First-principles data

Task: estimate the PBEsol result for HfTi7N4 (Imm2) (+0.75% shear strain between [010] and [001]).
Answer: mean distance to the nearest neighbour 2.059 Å, shortest distance from N to its first shell of neighbours 2.031 Å and longest distance from N to its first shell of neighbours 2.166 Å

Q: What does PBE give for TiTa2Co9 (P4/mmm, No. 123) (under 2.5 GPa pressure)?
A: The density of states within about 0.4 eV of the Fermi level is 1.065 states/eV per atom.

Task: estimate the MACE-MPA-0 (machine-learned potential) result for Ti2RuCu (P4/mmm, No. 123).
Answer: lowest optical phonon at the zone centre (negative if imaginary) 125.5 cm⁻¹

Q: What does PBEsol give for MgZnO2 (Pmn21, No. 31)?
A: The formation energy is -2.10 eV per atom.